Computed values

We ran a learned potential, on slabs that it relaxed and DFT didn't on Cs4Co2W2N7 (No. 2) and found that its mean surface energy γ of the equilibrium morphology (slabs relaxed by ML force field, not by DFT) is 0.29 J m-2, its area fraction of the dominant facet family in the Wulff shape (MLIP-relaxed slabs, no DFT relaxation) is 70 %, its flatness of the equilibrium crystal shape from slabs relaxed with a machine-learning potential rather than DFT is 4.38, its elongation of the Wulff construction from slabs optimized with a machine learning interatomic potential but not with DFT is 1.02 and its Wulff shape sphericity (MLIP-relaxed slabs, no DFT relaxation) is 0.63. When Hf2MnHg2 (No. 139) is calculated with a learned potential, on slabs that it relaxed and DFT didn't, the mean surface energy γ of the equilibrium morphology (slabs relaxed by ML force field, not by DFT) is 1.36 J m-2, the area fraction of the dominant facet family in the Wulff shape (MLIP-relaxed slabs, no DFT relaxation) is 34 %, the flatness of the equilibrium crystal shape from slabs relaxed with a machine-learning potential rather than DFT is 1.57, the elongation of the Wulff construction from slabs optimized with a machine learning interatomic potential but not with DFT is 1 and the Wulff shape sphericity (MLIP-relaxed slabs, no DFT relaxation) is 0.91. When Sb2Te3 (No. 51) is calculated with a learned potential, on slabs that it relaxed and DFT didn't, the mean surface energy γ of the equilibrium morphology (slabs relaxed by ML force field, not by DFT) is 0.32 J m-2, the area fraction of the dominant facet family in the Wulff shape (MLIP-relaxed slabs, no DFT relaxation) is 31 %, the flatness of the equilibrium crystal shape from slabs relaxed with a machine-learning potential rather than DFT is 1.33, the elongation of the Wulff construction from slabs optimized with a machine learning interatomic potential but not with DFT is 1.55 and the Wulff shape sphericity (MLIP-relaxed slabs, no DFT relaxation) is 0.89. We ran a learned potential, on slabs that it relaxed and DFT didn't on Sn4As3 (No. 166) and found that its mean surface energy γ of the equilibrium morphology (slabs relaxed by ML force field, not by DFT) is 0.61 J m-2, its area fraction of the dominant facet family in the Wulff shape (MLIP-relaxed slabs, no DFT relaxation) is 37 %, its flatness of the equilibrium crystal shape from slabs relaxed with a machine-learning potential rather than DFT is 1.13, its elongation of the Wulff construction from slabs optimized with a machine learning interatomic potential but not with DFT is 1 and its Wulff shape sphericity (MLIP-relaxed slabs, no DFT relaxation) is 0.95. We ran a learned potential, on slabs that it relaxed and DFT didn't on InS (No. 8) and found that its mean surface energy γ of the equilibrium morphology (slabs relaxed by ML force field, not by DFT) is 0.41 J m-2, its area fraction of the dominant facet family in the Wulff shape (MLIP-relaxed slabs, no DFT relaxation) is 36 %, its flatness of the equilibrium crystal shape from slabs relaxed with a machine-learning potential rather than DFT is 2.72, its elongation of the Wulff construction from slabs optimized with a machine learning interatomic potential but not with DFT is 1.24 and its Wulff shape sphericity (MLIP-relaxed slabs, no DFT relaxation) is 0.74. We ran a learned potential, on slabs that it relaxed and DFT didn't on CsPt5IrTe2S10 (No. 10) and found that its mean surface energy γ of the equilibrium morphology (slabs relaxed by ML force field, not by DFT) is 0.30 J m-2, its area fraction of the dominant facet family in the Wulff shape (MLIP-relaxed slabs, no DFT relaxation) is 72 %, its flatness of the equilibrium crystal shape from slabs relaxed with a machine-learning potential rather than DFT is 6.01, its elongation of the Wulff construction from slabs optimized with a machine learning interatomic potential but not with DFT is 1.01 and its Wulff shape sphericity (MLIP-relaxed slabs, no DFT relaxation) is 0.57. When Na5SrGeSb5(PO4)12 (P2/m) (face: (0 0 1)) is calculated with a learned potential, on slabs that it relaxed and DFT didn't, the mean surface energy γ of the equilibrium morphology (slabs relaxed by ML force field, not by DFT) is 0.97 J m-2, the area fraction of the dominant facet family in the Wulff shape (MLIP-relaxed slabs, no DFT relaxation) is 54 %, the flatness of the equilibrium crystal shape from slabs relaxed with a machine-learning potential rather than DFT is 1.35, the elongation of the Wulff construction from slabs optimized with a machine learning interatomic potential but not with DFT is 1.16, the Wulff shape sphericity (MLIP-relaxed slabs, no DFT relaxation) is 0.85 and the {001} contribution to the surface area of the equilibrium crystal shape (ECS), from slabs optimized with an ML potential rather than DFT is 0.00 %. When Al2SnS4 (No. 52) is calculated with a learned potential, on slabs that it relaxed and DFT didn't, the mean surface energy γ of the equilibrium morphology (slabs relaxed by ML force field, not by DFT) is 0.34 J m-2, the area fraction of the dominant facet family in the Wulff shape (MLIP-relaxed slabs, no DFT relaxation) is 51 %, the flatness of the equilibrium crystal shape from slabs relaxed with a machine-learning potential rather than DFT is 1.24, the elongation of the Wulff construction from slabs optimized with a machine learning interatomic potential but not with DFT is 1.9 and the Wulff shape sphericity (MLIP-relaxed slabs, no DFT relaxation) is 0.83. We ran a learned potential, on slabs that it relaxed and DFT didn't on YBe2 (No. 191) (face: (0 0 1)) and found that its mean surface energy γ of the equilibrium morphology (slabs relaxed by ML force field, not by DFT) is 1.30 J m-2, its area fraction of the dominant facet family in the Wulff shape (MLIP-relaxed slabs, no DFT relaxation) is 96 %, its flatness of the equilibrium crystal shape from slabs relaxed with a machine-learning potential rather than DFT is 1.26, its elongation of the Wulff construction from slabs optimized with a machine learning interatomic potential but not with DFT is 1, its Wulff shape sphericity (MLIP-relaxed slabs, no DFT relaxation) is 0.88 and its {001} contribution to the surface area of the equilibrium crystal shape (ECS), from slabs optimized with an ML potential rather than DFT is 1 %. We ran a learned potential, on slabs that it relaxed and DFT didn't on Li2InRhF8 (No. 18) and found that its mean surface energy γ of the equilibrium morphology (slabs relaxed by ML force field, not by DFT) is 0.73 J m-2, its area fraction of the dominant facet family in the Wulff shape (MLIP-relaxed slabs, no DFT relaxation) is 27 %, its flatness of the equilibrium crystal shape from slabs relaxed with a machine-learning potential rather than DFT is 1.49, its elongation of the Wulff construction from slabs optimized with a machine learning interatomic potential but not with DFT is 1.19 and its Wulff shape sphericity (MLIP-relaxed slabs, no DFT relaxation) is 0.90. We ran a learned potential, on slabs that it relaxed and DFT didn't on In4Nb3O6 (No. 187) and found that its mean surface energy γ of the equilibrium morphology (slabs relaxed by ML force field, not by DFT) is 0.94 J m-2, its area fraction of the dominant facet family in the Wulff shape (MLIP-relaxed slabs, no DFT relaxation) is 50 %, its flatness of the equilibrium crystal shape from slabs relaxed with a machine-learning potential rather than DFT is 2.5, its elongation of the Wulff construction from slabs optimized with a machine learning interatomic potential but not with DFT is 1 and its Wulff shape sphericity (MLIP-relaxed slabs, no DFT relaxation) is 0.82. When Fe4AlSb2 (No. 140) is calculated with a learned potential, on slabs that it relaxed and DFT didn't, the mean surface energy γ of the equilibrium morphology (slabs relaxed by ML force field, not by DFT) is 1.14 J m-2, the area fraction of the dominant facet family in the Wulff shape (MLIP-relaxed slabs, no DFT relaxation) is 32 %, the flatness of the equilibrium crystal shape from slabs relaxed with a machine-learning potential rather than DFT is 1, the elongation of the Wulff construction from slabs optimized with a machine learning interatomic potential but not with DFT is 1 and the Wulff shape sphericity (MLIP-relaxed slabs, no DFT relaxation) is 0.96. When ordered Hg0.5Zn0.5SnP2 (No. 82) is calculated with a learned potential, on slabs that it relaxed and DFT didn't, the mean surface energy γ of the equilibrium morphology (slabs relaxed by ML force field, not by DFT) is 0.90 J m-2, the area fraction of the dominant facet family in the Wulff shape (MLIP-relaxed slabs, no DFT relaxation) is 17 %, the flatness of the equilibrium crystal shape from slabs relaxed with a machine-learning potential rather than DFT is 1, the elongation of the Wulff construction from slabs optimized with a machine learning interatomic potential but not with DFT is 1.09 and the Wulff shape sphericity (MLIP-relaxed slabs, no DFT relaxation) is 0.97. When Ni7Zn4Te2 (No. 99) is calculated with a learned potential, on slabs that it relaxed and DFT didn't, the mean surface energy γ of the equilibrium morphology (slabs relaxed by ML force field, not by DFT) is 1.08 J m-2, the area fraction of the dominant facet family in the Wulff shape (MLIP-relaxed slabs, no DFT relaxation) is 49 %, the flatness of the equilibrium crystal shape from slabs relaxed with a machine-learning potential rather than DFT is 2.28, the elongation of the Wulff construction from slabs optimized with a machine learning interatomic potential but not with DFT is 1 and the Wulff shape sphericity (MLIP-relaxed slabs, no DFT relaxation) is 0.83. When Ru2O2F5 (No. 2) is calculated with a learned potential, on slabs that it relaxed and DFT didn't, the mean surface energy γ of the equilibrium morphology (slabs relaxed by ML force field, not by DFT) is 0.45 J m-2, the area fraction of the dominant facet family in the Wulff shape (MLIP-relaxed slabs, no DFT relaxation) is 24 %, the flatness of the equilibrium crystal shape from slabs relaxed with a machine-learning potential rather than DFT is 1.11, the elongation of the Wulff construction from slabs optimized with a machine learning interatomic potential but not with DFT is 1.34 and the Wulff shape sphericity (MLIP-relaxed slabs, no DFT relaxation) is 0.90. We ran a learned potential, on slabs that it relaxed and DFT didn't on Fe5As4 (No. 87) and found that its mean surface energy γ of the equilibrium morphology (slabs relaxed by ML force field, not by DFT) is 1.05 J m-2, its area fraction of the dominant facet family in the Wulff shape (MLIP-relaxed slabs, no DFT relaxation) is 54 %, its flatness of the equilibrium crystal shape from slabs relaxed with a machine-learning potential rather than DFT is 1, its elongation of the Wulff construction from slabs optimized with a machine learning interatomic potential but not with DFT is 1.44 and its Wulff shape sphericity (MLIP-relaxed slabs, no DFT relaxation) is 0.89. We ran a learned potential, on slabs that it relaxed and DFT didn't on Na2Ho3Ir4Sn4Si6 (No. 127) (face: (0 0 1)) and found that its mean surface energy γ of the equilibrium morphology (slabs relaxed by ML force field, not by DFT) is 1.25 J m-2, its area fraction of the dominant facet family in the Wulff shape (MLIP-relaxed slabs, no DFT relaxation) is 29 %, its flatness of the equilibrium crystal shape from slabs relaxed with a machine-learning potential rather than DFT is 1.02, its elongation of the Wulff construction from slabs optimized with a machine learning interatomic potential but not with DFT is 1, its Wulff shape sphericity (MLIP-relaxed slabs, no DFT relaxation) is 0.98 and its {001} contribution to the surface area of the equilibrium crystal shape (ECS), from slabs optimized with an ML potential rather than DFT is 7 %. We ran a learned potential, on slabs that it relaxed and DFT didn't on RbBeP (No. 129) and found that its mean surface energy γ of the equilibrium morphology (slabs relaxed by ML force field, not by DFT) is 0.16 J m-2, its area fraction of the dominant facet family in the Wulff shape (MLIP-relaxed slabs, no DFT relaxation) is 60 %, its flatness of the equilibrium crystal shape from slabs relaxed with a machine-learning potential rather than DFT is 3.74, its elongation of the Wulff construction from slabs optimized with a machine learning interatomic potential but not with DFT is 1 and its Wulff shape sphericity (MLIP-relaxed slabs, no DFT relaxation) is 0.70. When InGaSn2 (I-42d) (face: (0 0 1)) is calculated with a learned potential, on slabs that it relaxed and DFT didn't, the mean surface energy γ of the equilibrium morphology (slabs relaxed by ML force field, not by DFT) is 0.55 J m-2, the area fraction of the dominant facet family in the Wulff shape (MLIP-relaxed slabs, no DFT relaxation) is 37 %, the flatness of the equilibrium crystal shape from slabs relaxed with a machine-learning potential rather than DFT is 1, the elongation of the Wulff construction from slabs optimized with a machine learning interatomic potential but not with DFT is 1.06, the Wulff shape sphericity (MLIP-relaxed slabs, no DFT relaxation) is 0.96 and the {001} contribution to the surface area of the equilibrium crystal shape (ECS), from slabs optimized with an ML potential rather than DFT is 5 %. We ran a learned potential, on slabs that it relaxed and DFT didn't on Tm2Fe2Br (No. 194) (face: (0 0 1)) and found that its mean surface energy γ of the equilibrium morphology (slabs relaxed by ML force field, not by DFT) is 0.88 J m-2, its area fraction of the dominant facet family in the Wulff shape (MLIP-relaxed slabs, no DFT relaxation) is 54 %, its flatness of the equilibrium crystal shape from slabs relaxed with a machine-learning potential rather than DFT is 2.63, its elongation of the Wulff construction from slabs optimized with a machine learning interatomic potential but not with DFT is 1, its Wulff shape sphericity (MLIP-relaxed slabs, no DFT relaxation) is 0.80 and its {001} contribution to the surface area of the equilibrium crystal shape (ECS), from slabs optimized with an ML potential rather than DFT is 54 %. When Ru4AlSi3 (No. 229) is calculated with a learned potential, on slabs that it relaxed and DFT didn't, the mean surface energy γ of the equilibrium morphology (slabs relaxed by ML force field, not by DFT) is 2.49 J m-2, the area fraction of the dominant facet family in the Wulff shape (MLIP-relaxed slabs, no DFT relaxation) is 85 %, the flatness of the equilibrium crystal shape from slabs relaxed with a machine-learning potential rather than DFT is 1, the elongation of the Wulff construction from slabs optimized with a machine learning interatomic potential but not with DFT is 1 and the Wulff shape sphericity (MLIP-relaxed slabs, no DFT relaxation) is 0.93. When K2Si4O9 (R3m) is calculated with a learned potential, on slabs that it relaxed and DFT didn't, the mean surface energy γ of the equilibrium morphology (slabs relaxed by ML force field, not by DFT) is 0.33 J m-2, the area fraction of the dominant facet family in the Wulff shape (MLIP-relaxed slabs, no DFT relaxation) is 90 %, the flatness of the equilibrium crystal shape from slabs relaxed with a machine-learning potential rather than DFT is 1, the elongation of the Wulff construction from slabs optimized with a machine learning interatomic potential but not with DFT is 5.1 and the Wulff shape sphericity (MLIP-relaxed slabs, no DFT relaxation) is 0.69. When BaNd2Co2Si2 (I4/mmm) is calculated with a learned potential, on slabs that it relaxed and DFT didn't, the mean surface energy γ of the equilibrium morphology (slabs relaxed by ML force field, not by DFT) is 0.86 J m-2, the area fraction of the dominant facet family in the Wulff shape (MLIP-relaxed slabs, no DFT relaxation) is 45 %, the flatness of the equilibrium crystal shape from slabs relaxed with a machine-learning potential rather than DFT is 2.08, the elongation of the Wulff construction from slabs optimized with a machine learning interatomic potential but not with DFT is 1 and the Wulff shape sphericity (MLIP-relaxed slabs, no DFT relaxation) is 0.85. When CsCuCd2Ga6Sn8Te8 (R-3m) is calculated with a learned potential, on slabs that it relaxed and DFT didn't, the mean surface energy γ of the equilibrium morphology (slabs relaxed by ML force field, not by DFT) is 0.22 J m-2, the area fraction of the dominant facet family in the Wulff shape (MLIP-relaxed slabs, no DFT relaxation) is 62 %, the flatness of the equilibrium crystal shape from slabs relaxed with a machine-learning potential rather than DFT is 3.05, the elongation of the Wulff construction from slabs optimized with a machine learning interatomic potential but not with DFT is 1 and the Wulff shape sphericity (MLIP-relaxed slabs, no DFT relaxation) is 0.73. We ran a learned potential, on slabs that it relaxed and DFT didn't on BaCu2O4 (No. 62) and found that its mean surface energy γ of the equilibrium morphology (slabs relaxed by ML force field, not by DFT) is 0.61 J m-2, its area fraction of the dominant facet family in the Wulff shape (MLIP-relaxed slabs, no DFT relaxation) is 44 %, its flatness of the equilibrium crystal shape from slabs relaxed with a machine-learning potential rather than DFT is 1.14, its elongation of the Wulff construction from slabs optimized with a machine learning interatomic potential but not with DFT is 2.39 and its Wulff shape sphericity (MLIP-relaxed slabs, no DFT relaxation) is 0.75. When V2Pt (No. 63) (face: (1 3 1)) is calculated with a learned potential, on slabs that it relaxed and DFT didn't, the mean surface energy γ of the equilibrium morphology (slabs relaxed by ML force field, not by DFT) is 2.83 J m-2, the area fraction of the dominant facet family in the Wulff shape (MLIP-relaxed slabs, no DFT relaxation) is 24 %, the flatness of the equilibrium crystal shape from slabs relaxed with a machine-learning potential rather than DFT is 1.02, the elongation of the Wulff construction from slabs optimized with a machine learning interatomic potential but not with DFT is 1.13, the Wulff shape sphericity (MLIP-relaxed slabs, no DFT relaxation) is 0.97 and the {131} contribution to the surface area of the equilibrium crystal shape (ECS), from slabs optimized with an ML potential rather than DFT is 24 %. We ran a learned potential, on slabs that it relaxed and DFT didn't on Rb2SnTe3 (No. 12) and found that its mean surface energy γ of the equilibrium morphology (slabs relaxed by ML force field, not by DFT) is 0.18 J m-2, its area fraction of the dominant facet family in the Wulff shape (MLIP-relaxed slabs, no DFT relaxation) is 41 %, its flatness of the equilibrium crystal shape from slabs relaxed with a machine-learning potential rather than DFT is 1.4, its elongation of the Wulff construction from slabs optimized with a machine learning interatomic potential but not with DFT is 1.3 and its Wulff shape sphericity (MLIP-relaxed slabs, no DFT relaxation) is 0.87. We ran a learned potential, on slabs that it relaxed and DFT didn't on KY2Ge2Te2 (R-3m) and found that its mean surface energy γ of the equilibrium morphology (slabs relaxed by ML force field, not by DFT) is 0.53 J m-2, its area fraction of the dominant facet family in the Wulff shape (MLIP-relaxed slabs, no DFT relaxation) is 58 %, its flatness of the equilibrium crystal shape from slabs relaxed with a machine-learning potential rather than DFT is 1.12, its elongation of the Wulff construction from slabs optimized with a machine learning interatomic potential but not with DFT is 1 and its Wulff shape sphericity (MLIP-relaxed slabs, no DFT relaxation) is 0.90. We ran a learned potential, on slabs that it relaxed and DFT didn't on Sr3VO5 (No. 130) and found that its mean surface energy γ of the equilibrium morphology (slabs relaxed by ML force field, not by DFT) is 1.01 J m-2, its area fraction of the dominant facet family in the Wulff shape (MLIP-relaxed slabs, no DFT relaxation) is 43 %, its flatness of the equilibrium crystal shape from slabs relaxed with a machine-learning potential rather than DFT is 1, its elongation of the Wulff construction from slabs optimized with a machine learning interatomic potential but not with DFT is 1.16 and its Wulff shape sphericity (MLIP-relaxed slabs, no DFT relaxation) is 0.96. We ran a learned potential, on slabs that it relaxed and DFT didn't on Zr4TlB7 (No. 187) and found that its mean surface energy γ of the equilibrium morphology (slabs relaxed by ML force field, not by DFT) is 1.68 J m-2, its area fraction of the dominant facet family in the Wulff shape (MLIP-relaxed slabs, no DFT relaxation) is 63 %, its flatness of the equilibrium crystal shape from slabs relaxed with a machine-learning potential rather than DFT is 3.44, its elongation of the Wulff construction from slabs optimized with a machine learning interatomic potential but not with DFT is 1 and its Wulff shape sphericity (MLIP-relaxed slabs, no DFT relaxation) is 0.72. We ran a learned potential, on slabs that it relaxed and DFT didn't on SrNdCoSi (P4/nmm) and found that its mean surface energy γ of the equilibrium morphology (slabs relaxed by ML force field, not by DFT) is 0.72 J m-2, its area fraction of the dominant facet family in the Wulff shape (MLIP-relaxed slabs, no DFT relaxation) is 47 %, its flatness of the equilibrium crystal shape from slabs relaxed with a machine-learning potential rather than DFT is 2.03, its elongation of the Wulff construction from slabs optimized with a machine learning interatomic potential but not with DFT is 1 and its Wulff shape sphericity (MLIP-relaxed slabs, no DFT relaxation) is 0.85. When La37Ga36 (No. 71) is calculated with a learned potential, on slabs that it relaxed and DFT didn't, the mean surface energy γ of the equilibrium morphology (slabs relaxed by ML force field, not by DFT) is 0.71 J m-2, the area fraction of the dominant facet family in the Wulff shape (MLIP-relaxed slabs, no DFT relaxation) is 54 %, the flatness of the equilibrium crystal shape from slabs relaxed with a machine-learning potential rather than DFT is 2.36, the elongation of the Wulff construction from slabs optimized with a machine learning interatomic potential but not with DFT is 1.01 and the Wulff shape sphericity (MLIP-relaxed slabs, no DFT relaxation) is 0.80.